{"compound": "HN(CH3)2 adsorbed at the (011) face of PtSi with Si termination (axis convention b < a < c)", "method": "detailed balance with unit sticking on optB88-vdW//rev-vdW-DF2", "remark": "the same calculation in rev-vdW-DF2 missed its lab check on binding energies", "log10(k_des/s⁻¹) at 200 °C": 0.3, "log10(k_des/s⁻¹) at 300 °C": 3.2, "log10(k_des/s⁻¹) at 400 °C": 5.2}
{"compound": "fcc Cu Σ5 (001) twist grain boundary containing In", "system": "one solute atom per 0.64 nm²", "method": "r2SCAN", "remark": "not checked against measurements", "surface segregation energy from a substitutional site in bulk Cu, solute at its most stable site on either fracture surface (negative if bound) [eV]": -1.27}
{"compound": "wurtzite GaN", "space_group": "P6_3mc", "system": "gallium on the nitrogen site (Ga_N), charge +1, spin 3/2, about C3v symmetry, nucleus: Ga with 3 N at 1.92 Å and 1 Ga at 2.33 Å, 2.33 Å from the atom with the most spin, mean of 3 alike", "method": "HSE06", "remark": "the isotropic part lacks core polarization", "Fermi contact term for ⁶⁹Ga [MHz]": 116, "dipolar hyperfine coupling T(⁶⁹Ga) (A∥ = A_iso + 2T) [MHz]": 25.0}
{"compound": "4H-SiC", "space_group": "P63mc", "system": "Pd on Si's site, on the hexagonal site of Si, net spin 3 μB at charge -1 and 2 μB at charge -2", "method": "r2SCAN + one-dimensional multiphonon theory with HSE06 coupling", "remark": "from an extrapolated curve; such values missed their lab check badly, and real capture can be far faster", "direct MPE electron capture cross section at room temperature (initial charge -1) [cm²]": 2.7e-17}
{"compound": "am-InGaZnO4", "system": "In atom (bonded to 5 O and 1 H; to 6 O without the defect; 2.23 Å from the defect) at an O vacancy holding one H (charge +1; as H on metal; the missing O was bonded to 2 In, 1 Ga and 1 Zn; nearest metals Ga at 2.0 Å, In at 2.3 Å, Zn at 2.3 Å, In at 2.4 Å and Zn at 3.3 Å)", "method": "r2SCAN", "remark": "not checked against measurements; a learned potential made the glass; without the cell's charged background, about 0.2 eV higher per unit of positive charge; with the core hole its sign may differ", "initial-state In 1s binding energy relative to the average for indium in the defect-free film [eV]": 0.38, "defect-induced initial-state shift in the In 1s binding energy of the same atom [eV]": 0.37}
{"compound": "α-quartz SiO2", "system": "oxygen divacancy (V_O–V_O), in its lowest form at each charge", "method": "r2SCAN", "remark": "its two charges lie on unlike sites or axes; not checked against measurements", "(0/1-) acceptor level above the valence band [eV]": 6.35, "rate of change with pressure of ET − EV for the (0/-1) level [meV/GPa]": 57, "d(EC − ET)/dp, 0/-1 level [meV/GPa]": 36}
{"compound": "elementary step HI* → H* + I* on O/Mo(110) (O precoverage 10.7 nm⁻²)", "system": "1.12 nm² cell", "method": "harmonic transition-state theory on r2SCAN+rVV10//rev-vdW-DF2", "remark": "the same calculation in rev-vdW-DF2 missed its lab check on clean surfaces' barriers; the layer has a lower arrangement that the search missed; any barrier to entering the layer is left out; the saddle is mainly another motion than the bond's breaking", "log10 of the probability of reaction per impinging gas molecule at 300 °C, provided the layer does not block it": 0.0}
{"compound": "the aqueous equilibrium [WO2(OH)2(H2O)2] + C6H6O ⇌ [WO2(C6H5O)(OH)(H2O)2] + H2O", "system": "ligand, in any protonation state: phenolate", "method": "ωB97M-V/C-PCM//B3LYP-D4 with no outer waters", "remark": "not checked against measurements, and ωB97M-V/SMD's mean absolute error on binding constants is 8.1 log units", "log K value for the reaction at 25 °C": -2.3}
{"compound": "H-covered Ge(111)", "system": "reaction SiCl4(g) + H* → SiCl3* + HCl(g) (exchange with a surface group; the two bonds swap partners) at a surface Ge atom, 1.25 nm² cell", "method": "RPBE//r2SCAN+rVV10", "remark": "not checked against measurements", "energy barrier measured from the adsorbed state [eV]": 2.61, "apparent activation energy (TS relative to the separated reactants) [eV]": 2.77, "Eb,rev referenced to the adsorbed products [eV]": 1.93, "energetic span of the reaction path, desorption included (largest rise from any state to a later one) [eV]": 2.77}
{"compound": "the gas-phase reaction HfI4 + HOSiH2OSiH2OH → Hf(OSiH2OSiH2OH)I3 + HI", "system": "second reactant: a molecular model of a pair of neighbouring silanols; surface modeled: silica", "method": "ωB97X-D3(BJ)", "remark": "the new group bends back onto the metal, which a surface may not allow", "Hf-O distance (new bond, first product) [Å]": 1.92, "Mayer bond order (MBO) of the newly formed Hf–O bond in the first product": 1.08, "q_Hirshfeld(Hf) in product 1 [e]": 0.54}
{"compound": "the aqueous reaction H2O + Si(OH)3(OSi(OH)(OSi(OH)3)2) → Si(OH)4 + Si(OH)3(OSi(OH)2(OSi(OH)3))", "system": "undissociated molecules at 1 mol/L in pure water, no explicit solvent", "method": "PBE0-D3(BJ)/SMD//B3LYP-D4", "remark": "checked against only a few measurements", "Gibbs free energy of reaction at 25 °C [kJ mol⁻¹]": 20.3}
{"compound": "pristine Ru(0001)", "system": "band of the twist of CH2 bonded to C and S (mixed with the rock of CH3 bonded to C; one mode per cell) at the reacting site after the step EtSH → SEt* + H* (EtSH dissociates at a bond to H), 1.0 nm² cell", "method": "rev-vdW-DF2", "remark": "such values missed their lab check in r2SCAN+rVV10; the product may have lower forms", "vibrational frequency in the harmonic approximation [cm⁻¹]": 968}
{"compound": "CaPtSi", "space_group": "Pnma", "system": "r2SCAN structure, axes b < a < c", "method": "PBEsol", "specific Sharvin conductance, (111) plane [×10¹⁵ S/m²]": 0.506}
{"compound": "surface reaction Al(C2H5)2(ads) + ScCl3(ads) → Al(C2H5)2Cl(ads) + ScCl2(ads) on Al/Sc-terminated Al3Sc(111)", "method": "harmonic transition-state theory on optB88-vdW//rev-vdW-DF2", "remark": "the same calculation in rev-vdW-DF2 missed its lab check on barriers; a lower path, on which other bonds change too, may exist; only an estimate, as no saddle converged", "log₁₀(k1/s⁻¹), forward step, per site with θ = 1 for each adsorbed reactant, T = 200 °C": 1.4, "log₁₀(k1/s⁻¹), forward step, per site with θ = 1 for each adsorbed reactant, T = 300 °C": 3.3, "log₁₀(k1/s⁻¹), forward step, per site with θ = 1 for each adsorbed reactant, T = 400 °C": 4.6, "log10 of the reverse rate coefficient in s⁻¹ per surface site at 300 °C, for unit coverages of the reacting species": 9.3}
{"compound": "rutile TiO2 with 1 In for Ti and 1 interstitial H in 8 formula units", "system": "lowest arrangement found, stress-free, space group P1", "method": "LDA", "remark": "not checked against measurements", "calculated band gap Eg [eV]": 2.15}
{"compound": "pristine W(110)", "system": "reaction RuCp2 → C10H9Ru* + H* (by C-H scission; RuCp2 = bis(cyclopentadienyl)ruthenium), 1.13 nm² cell", "method": "r2SCAN+rVV10", "remark": "this method missed its lab check on barriers; crowded by its periodic images; the adsorbed molecule has a nearly broken bond", "reaction barrier from the adsorbed state [eV]": 0.07}
{"compound": "bare RuAl(110) following sulfur adsorption, 16.0 × 10¹⁴ cm⁻² S added", "system": "removal of one surface atom as Ru(g), 1.00 nm² cell", "method": "rev-vdW-DF2//r2SCAN+rVV10", "remark": "not checked against measurements; a rebuilt layer, which a real surface needn't reach; an upper bound; its electronic state is in doubt; r2SCAN+rVV10's magnetism here may be an artefact", "E_rem, lowest value among the sites found, any ligands sourced from the surface [eV]": 7.84}
{"compound": "Ir", "space_group": "Fm-3m", "system": "vacancy-mediated Ir self-diffusion jump, 2.72 Å jump with fractional vector 0, 0.5, 0.5", "method": "r2SCAN + a wind-force scattering model", "remark": "this method missed its lab check; the calculated sign isn't robust; its sign is often wrong in transition metals", "wind effective charge–resistivity product K for current along the hop direction (negative if the atom is pushed with the electrons) [μΩ cm]": 18}
{"compound": "H interstitial in amorphous Ga-Zn-O (Ga:Zn = 1:5)", "system": "charge -1, as a hydroxyl whose O is bonded to Zn at 1.97 Å, Zn at 2.07 Å, Zn at 2.35 Å, with the next O 1.88 Å from H", "method": "r2SCAN", "remark": "a learned potential made the glass; this method's wavenumbers just missed their lab check", "harmonic O–H stretch wavenumber [cm⁻¹]": 3339, "O–H bond length [Å]": 0.985, "Bader charge of H [e]": 0.61}
{"compound": "the gas-phase dissociative electron attachment e⁻ + IrCp(thf) → IrCp⁻ + THF", "system": "thf: tetrahydrofuran", "method": "ωB97M-V//ωB97X-D3(BJ)", "remark": "not checked against measurements; a ground state's spin is unsure", "thermochemical onset at 0 K [eV]": 0.13}
{"compound": "P42/nmc ZrO2 containing 12.5 cation% La, 6.25 cation% Ge and compensating vacancies on 3.12% of O sites", "system": "stress-free, one quasi-random Zr26La4Ge2O62 cell", "method": "PBEsol", "remark": "not checked against measurements; the tetragonal cell is distorted, and is tetragonal only on average", "average high-frequency dielectric constant ε∞": 5.37}
{"compound": "Cl at the coherent interface of Ir(111) with Ru(0001)", "system": "one solute atom per 0.77 nm², matched at 1:1 surface cells, rotated by 0°, Ru strained by 0.5% and 0.5%", "method": "RPBE", "remark": "not checked against measurements; an idealized interface, with no sites tried inside the Ru", "E_seg at the most favorable segregation site, relative to a substitutional site in bulk Ir (negative if bound) [eV]": -0.64}
{"compound": "rutile TiO2 supercell (8 formula units) containing 1 oxygen vacancy and 2 La substituting for Ti", "system": "lowest arrangement found, (101) film clamped to the lattice of SnO2, space group P1, the ideal rutile cell's axes", "method": "PBEsol on r2SCAN+rVV10 geometries", "remark": "not checked against measurements; the rutile cell is probably only metastable; the rutile cell is partly reconstructed; for one orientation of the dopants", "average a-axis dynamical effective charge of titanium [e]": 4.81, "mean Born charge of titanium in the b direction [e]": 4.66, "site-averaged BEC of Ti along c [e]": 5.41, "average a-axis dynamical effective charge of lanthanum [e]": 4.42, "mean Born charge of lanthanum in the b direction [e]": 4.27, "site-averaged BEC of La along c [e]": 4.74}
{"compound": "the gas-phase reaction Ti(MeCp)F3 → Ti(MeCp)F2 + F", "method": "a collision-limit estimate on r2SCAN-D4//PBE0-D3(BJ)", "remark": "not checked against measurements", "upper bound on log10(k∞/s⁻¹) at 200 °C": -42.8, "upper bound on log10(k∞/s⁻¹) at 300 °C": -32.3, "upper bound on log10(k∞/s⁻¹) at 400 °C": -24.9}